{"compound": "Ga6PAs2Sb3", "space_group": "Pm", "method": "DFT (PBEsol)", "lowest zone-center optical phonon frequency (negative if imaginary) [cm-1]": 42.04}
{"compound": "Ni4NbGe3", "space_group": "Pm", "method": "PET-OMat-S (machine-learned potential)", "lowest zone-center optical phonon frequency (negative if imaginary) [cm-1]": 64.76}
{"compound": "AlGa6P2As5", "space_group": "Cm, monoclinic", "method": "SevenNet-l3i5 (machine-learned potential)", "lowest zone-center optical phonon frequency (negative if imaginary) [cm-1]": 65.60}
{"compound": "Sn2SSe", "space_group": "P4/mmm, tetragonal", "system": "at the lattice parameters of Cd2SSe", "method": "DFT (PBE)", "lowest zone-center optical phonon frequency (negative if imaginary) [cm-1]": 47.17}
{"compound": "NiO2", "system": "sheet", "method": "PW91", "lowest zone-center optical phonon frequency (negative if imaginary) [cm-1]": 481.0}
{"compound": "Nb2TaN3", "space_group": "R32, rhombohedral", "system": "(0001) plane strained biaxially by -3%", "method": "PET-MAD-S 1.6 (machine-learned potential)", "lowest zone-center optical phonon frequency (negative if imaginary) [cm-1]": 232.0}
{"compound": "InAuO", "space_group": "P4/mmm", "method": "MACE-MPA-0 (machine-learned potential)", "lowest zone-center optical phonon frequency (negative if imaginary) [cm-1]": -149.5}
{"compound": "La2V2O7", "space_group": "Fd-3m", "method": "PET-OMat-S (machine-learned potential)", "lowest zone-center optical phonon frequency (negative if imaginary) [cm-1]": -237.2}